At the r²SCAN+rVV10 level, Sb5 Se8 (F-43m) shows a permittivity at 633 nm (ε1) of 13 and a permittivity at 633 nm (ε2) of 7.8.
According to r2SCAN meta-GGA, Al3 Ge4 Sm2 (Cmce) has a permittivity at 633 nm (ε1) of 1.4 and a permittivity at 633 nm (ε2) of 35.
According to r2SCAN meta-GGA, Al1 Au2 Mg8 (Imm2) has a permittivity at 633 nm (ε1) of -15 and a permittivity at 633 nm (ε2) of 33.
At the r2SCAN meta-GGA level, Ga1 Mg3 Y3 Zn2 (P-62m) shows a permittivity at 633 nm (ε1) of -7.0 and a permittivity at 633 nm (ε2) of 22.